Calculated properties

W₃Ni₂Ir₂ (Cmmm) / r2SCAN / volume: 14 Å³ per atom
Mg₈CuGa₂ (C2/m) / r2SCAN / volume: 20 Å³ per atom
La(TeO₃)Cl (Pnma) / r2SCAN / volume: 22 Å³ per atom
KCu₂H₃P₂O₈F₂ (C2/m) / r2SCAN / volume: 11 Å³ per atom
BaHf₃N₄ (P6₃/mmc) / r2SCAN / volume: 13 Å³ per atom
Nb14FePt (P4/mmm) / r2SCAN / volume: 17 Å³ per atom
SrY2Pt9 (R-3m) / r2SCAN / volume: 19 Å³ per atom
CaAg₂AlS₄ (I-42m) / r2SCAN / volume: 21 Å³ per atom
LiCuHfSe3 (P21/m) / r2SCAN / volume: 21 Å³ per atom
C₂₄H₂₄N₁₀O₈Zn (P-1) / r2SCAN+rVV10 / volume: 9 Å³ per atom
C₂₆H₁₆N₈O₂ (P-1) / r2SCAN+rVV10 / volume: 10 Å³ per atom
ZrFe₃Ge₂ (P6₃/mmc) / r2SCAN / volume: 15 Å³ per atom